compound & space group & system & theory & remark & result \\
\hline
chromium(III) oxychloride & - & sheet & HSE06 & - & calculated energy band gap 3.4 eV \\
AlCoPtNi & Pmmm & - & PBEsol & - & V/N 12 Å³/atom \\
Ru2PtNi & P3m1 & - & LDA & - & average Fermi velocity 3.163 10⁵ m/s \\
Y$_{2}$ScInN$_{4}$ & R3m & - & PBEsol & - & compression modulus 180 GPa \\
AlGaPAs & Pmc2$_{1}$ & pressurized to 2 GPa & PBEsol & without LO-TO splitting & highest optical phonon frequency at Γ 445 cm⁻¹ \\
Rb6Cr2O7 & P21/c & - & PBE+U & - & magnetic moment per atom 0.0 μ_B/atom \\
RuTiV$_{2}$O$_{8}$ & Imm2 & - & LDA & - & density of states within about 0.4 eV of the Fermi energy 0.334 states/eV per atom \\
TaNb$_{5}$N$_{6}$ & C2/m & - & LDA & - & V/N 10 Å³/atom \\
manganese tantalate & P4$_{2}$/mnm & - & PBE & - & maximum site-projected spin moment 4.761 μB \\
SbVS4 & P-6m2 & - & rVV10 & without LO-TO splitting & highest optical phonon frequency at Γ 346 cm⁻¹ \\
CdZnGe$_{4}$O$_{10}$ & Amm2 & - & MACE-MPA-0 (machine-learned potential) & - & lowest optical-branch frequency at the BZ center (negative for an imaginary mode) 75.31 cm⁻¹ \\
Cu$_{3}$CoSb$_{2}$ & P4mm & - & PBE & doubtful & density of states within about 0.2 eV of the Fermi energy 0.612 states/eV per atom \\
CaAuAs & P6$_{3}$/mmc & - & MACE-MPA-0 (machine-learned potential) & - & lowest optical-branch frequency at the BZ center (negative for an imaginary mode) 33.14 cm⁻¹ \\
GaAl$_{4}$P$_{5}$ & Imm2 & - & GFN1-xTB (tight binding) & - & V/N 22 Å³/atom \\
BiSb$_{3}$SeTe$_{5}$ & Cm & - & LDA & doubtful: it includes the strain energy of another functional's geometry & E$_{form}$ -0.1 eV/atom \\
MgZnSSe & P3m1 & - & MACE-MPA-0 (machine-learned potential) & - & V/N 24 Å³/atom \\